Computed values

RhPdBi4 [P4/mmm] | r²SCAN | compression modulus: 52 GPa
Na3SbTe4 [P-43m] | r²SCAN+rVV10 | compression modulus: 5 GPa
Zr4Ti3W5 [Amm2] | GGA-PBE | compression modulus: 162 GPa
SrNiRhSi2 [I-4m2] | r²SCAN | compression modulus: 79 GPa
V4SiB4 [Immm] | GGA-PBE | compression modulus: 252 GPa
vanadium monocarbide (VC) [P6_3/mmc] | GGA-PBE | compression modulus: 304 GPa
A-site-ordered perovskite CaCu3V4O12 | r²SCAN | compression modulus: 237 GPa
Ca2SiB7 [Cmmm] | r²SCAN | compression modulus: 134 GPa